Compound	Symmetry	Functional	Result
Ba5Si2N6	P212121	r²SCAN	bulk modulus 68 GPa
SnHgCu2Te2Se2	#5	r2SCAN+rVV10	particle elongation (Gibbs–Wulff construction) 1.02; flatness of the Wulff construction 1.11; fractional area of the dominant set of symmetry-equivalent faces on the Wulff polyhedron 18 %; weighted surface energy of the Wulff shape 0.462 J m⁻²; 5 nm particle formation energy -0.137 eV atom⁻¹; equilibrium morphology sphericity 0.95
rhombohedral bismuth ferrite	-	HSE06	calculated smallest direct band-gap energy Eg,dir 3.47 eV
YScO2	R-3m	r2SCAN+rVV10	volumetric mass density 4.15 g/cc; formation energy ΔEcp relative to the most competing phases 71 meV/atom; cohesive energy Ec 6.77 eV atom⁻¹; density of states at the Fermi level 0.16 per eV per atom